Task: estimate the r2SCAN+rVV10 result for the reaction O-InMe2* + MeNH2 → O-InMe(NHMe)* + CH4 (co-reactant's ligand exchange; following O-H* + InMe3 → O-InMe2* + CH4; the grafted In is bonded to one O and one OH of the surface) on (101)-oriented alpha-cristobalite SiO2 with a silanol number of 4.9 OH/nm2 (all single silanols) (1.63 nm² cell) (remark: this method missed its lab check on barriers).
Answer: activation barrier (from the adsorbed state) 1.13 eV and transition-state energy (relative to the separated reactants) 0.08 eV

Task: estimate the RPBE//r2SCAN+rVV10 result for the etch step (*Si)(*SiH)2Si(OCH3) + HCl(g) → (*Si)(*SiH)SiCl(OCH3) + *SiH2 (HCl breaking the Si-Si chain bond) on hydrogen-terminated silicon (110) with one Si-H bond per top-layer atom (1.25 nm² cell) (remark: r2SCAN+rVV10 missed its lab check on barriers).
Answer: activation barrier (from the adsorbed state) 1.69 eV, transition-state energy (relative to the separated reactants) 1.80 eV, reverse barrier 0.74 eV and overall barrier (largest rise from any state to a later one) 1.80 eV

Q: What does HSE06-D3(BJ)//r2SCAN+rVV10 with a ωB97M-V cluster correction give for the reaction Al(CH3)3(g) + H* → Al(CH3)2* + CH4(g) (exchange with a surface group; the two bonds swap partners) at a surface Si atom on H-terminated 4H-SiC(11-20) (1.07 nm² cell) (remark: not checked against measurements)?
A: The activation barrier (from the adsorbed state) is 1.95 eV, the transition-state energy (relative to the separated reactants) is 1.23 eV, the reverse barrier (from the adsorbed products) is 1.63 eV and the overall barrier (largest rise from any state to a later one, desorption included) is 1.95 eV.

Q: What does rev-vdW-DF2//r2SCAN+rVV10 give for the reaction GaCH3* → Ga* + CH3* (decomposition of an adsorbed fragment; the group's CH3 moves to a surface Ge atom that is two bonds from its site) bridging the two atoms of one dimer (Si and Si) on otherwise bare Si0.5Ge0.5(001)-2×1 surface, biaxially strained by −2.0% to match the in-plane lattice of Si (2.36 nm² cell) (remark: r2SCAN+rVV10 missed its lab check on barriers; one random arrangement of the alloy; the surface rearranged as it relaxed)?
A: The activation barrier (from the start of the path) is 0.88 eV and the reverse barrier is 1.47 eV.

Task: estimate the r2SCAN+rVV10 result for the etch step (*Ge)SiH(OH)2 + HF(g) + H2O(g) → *GeH + H2O(g) + SiHF(OH)2(g) (HF breaking the last Si-Ge back bond, with H2O as the proton's relay) on hydrogen-terminated germanium (111) with one Ge-H bond per top-layer atom (1.25 nm² cell) (remark: this method missed its lab check on barriers).
Answer: activation barrier (from the adsorbed state) 1.01 eV, transition-state energy (relative to the separated reactants) -0.16 eV and reverse barrier (from the adsorbed products) 1.75 eV

Q: What does HSE06-D3(BJ)//r2SCAN+rVV10 give for the ligand transfer F* + GaCl3 → Cl* + GaFCl2, which hands Cl to a top Sc atom (originally bonded to 5 F) on ScF3(100) slab at its fivefold-coordinated site (1.62 nm² cell) (remark: r2SCAN+rVV10 missed its lab check on barriers; no saddle was found)?
A: The activation barrier (from the adsorbed state) is 2.47 eV.

Task: estimate the HSE06-D3(BJ)//r2SCAN+rVV10 result for the ligand transfer F* + SiI4 → I* + SiFI3, which hands I to a top Li atom (originally bonded to 5 F) on LiF(100) surface (1.18 nm² cell) (remark: r2SCAN+rVV10 missed its lab check on barriers).
Answer: activation barrier (from the adsorbed state) 0.95 eV, transition-state energy (relative to the separated reactants) -0.03 eV and reverse barrier (from the adsorbed products) 0.22 eV

Task: estimate the HSE06-D3(BJ)//r2SCAN+rVV10 with a ωB97M-V cluster correction result for the reaction I* + H* → HI(g) (recombinative desorption) at the two atoms of one dimer (Ge-I and Sn-H) on otherwise Cl-passivated Ge(001)-2×1 surface (2.56 nm² cell) (remark: r2SCAN+rVV10 missed its lab check on barriers).
Answer: activation barrier 1.50 eV, reverse barrier (from the adsorbed products) 0.41 eV and overall barrier (largest rise from any state to a later one, desorption included) 1.94 eV

Q: What does rev-vdW-DF2//r2SCAN+rVV10 give for the reaction Ga-N-H* + TiCl4 → Ga-N-TiCl3* + HCl (next cycle's ligand exchange; following N-H* + GaMe3 → N-GaMe2* + CH4 and then N-GaMe2* + NH3 → N-GaMe(NH2)* + CH4 and then N-GaMe(NH2)* + NH3 → N-Ga(NH2)2* + CH4; the grafted Ga is bonded to one N and one NH2 of the surface) on β-phase Si3N4(0001) at coverages of 6.0 NH2 nm⁻² and 6.0 NH nm⁻² (1.50 nm² cell) (remark: r2SCAN+rVV10 missed its lab check on barriers; a higher saddle may lie on the way)?
A: The activation barrier (from the adsorbed state) is 0.89 eV, the transition-state energy (relative to the separated reactants) is -0.95 eV and the reverse barrier (from the adsorbed products) is 0.17 eV.

Q: What does RPBE//r2SCAN+rVV10 give for the reaction O-H* + MgCp2 → O-Mg(C5H5)* + CpH (first ligand exchange) on hydroxylated m-HfO2(001), OH_br density = 7.6 nm⁻² (br = bridging) (1.06 nm² cell) (remark: r2SCAN+rVV10 missed its lab check on barriers; a higher saddle may lie on the way)?
A: The activation barrier (from the adsorbed state) is 0.16 eV, the transition-state energy (relative to the separated reactants) is 0.90 eV and the reverse barrier (from the adsorbed products) is 1.19 eV.

Task: estimate the r2SCAN+rVV10 result for the reaction O-H* + Ti(OiPr)4 → O-Ti(OiPr)3* + iPrOH (first ligand exchange) on hydroxylated β-Ga2O3(010), with 5.8 terminal OH and 5.8 bridging OH per nm² (1.37 nm² cell) (remark: this method missed its lab check on barriers; crowded by its periodic images).
Answer: activation barrier (from the adsorbed state) 0.16 eV, transition-state energy (relative to the separated reactants) -1.79 eV and reverse barrier (from the adsorbed products) 0.16 eV

Q: What does RPBE//r2SCAN+rVV10 give for the ligand transfer F* + SiBr4 → Br* + SiFBr3, which hands Br to a top Al atom (originally bonded to 2 O and 2 F) on F-covered amorphous Al2O3 (7.2 F atoms/nm²) (1.11 nm² cell) (remark: r2SCAN+rVV10 missed its lab check on barriers; one patch of a glass that a learned potential made; the surface is metastable, as it has a lower form)?
A: The activation barrier (from the adsorbed state) is 0.71 eV, the transition-state energy (relative to the separated reactants) is 0.90 eV, the reverse barrier (from the adsorbed products) is 0.79 eV and the overall barrier (largest rise from any state to a later one, desorption included) is 0.90 eV.

Task: estimate the rev-vdW-DF2 on r2SCAN+rVV10 geometries result for the reaction Si-O + CH3OH → Si-OCH3 + H-O of one molecule with one Si-O bond in amorphous Si2N2O network (at one 1.64 Å bond picked as typical, with the attacked Si bonded to 1 O and 3 N, and the leaving O to 2 Si at an angle of 114° to the bond) (remark: barely checked against measurements; a learned potential made the glass; other bonds change too; probably about 0.2 eV too low, to judge by coupled cluster on molecules; includes the molecule's move from another atom, where it may react more easily; the attacked bond doesn't fully break; a higher saddle may lie on the way).
Answer: activation barrier (from the molecule's lowest state beside the bond) 1.64 eV

Task: estimate the r2SCAN+rVV10 result for the ligand transfer F* + AlCl2(CH3) → Cl* + AlFCl(CH3), which hands Cl to a top Sn atom (originally bonded to 6 F) on SnF4(001) surface (1.65 nm² cell) (remark: this method missed its lab check on barriers; a higher saddle may lie on the way).
Answer: activation barrier (from the adsorbed state) 0.30 eV, transition-state energy (relative to the separated reactants) -1.02 eV, reverse barrier (from the adsorbed products) 0.70 eV and overall barrier (largest rise from any state to a later one, desorption included) 1.18 eV

Task: estimate the rev-vdW-DF2//r2SCAN+rVV10 result for the reaction MoOCl4 → MoOCl3* + Cl* (dissociative adsorption) on bare Al(111) (1.10 nm² cell) (remark: r2SCAN+rVV10 missed its lab check on barriers; a lower path may exist; a structure isn't fully relaxed; the saddle may be that of another motion).
Answer: activation barrier (from the adsorbed state) 0.04 eV, transition-state energy (relative to the separated reactants) -3.17 eV and reverse barrier 0.20 eV

Task: estimate the RPBE//r2SCAN+rVV10 result for the etch step NF3(g) → 2 F (each on 3 Ta) + NF (on 3 Ta) (NF3 breaking its N-F bond) on Ta-terminated θ-TaN(0001) slab, bare (0.89 nm² cell) (remark: not checked against measurements; its electronic state is in doubt; the surface is metastable, as it has a lower form).
Answer: activation barrier (from the adsorbed state) 0.01 eV, transition-state energy (relative to the separated reactants) 0.20 eV and overall barrier (largest rise from any state to a later one) 0.20 eV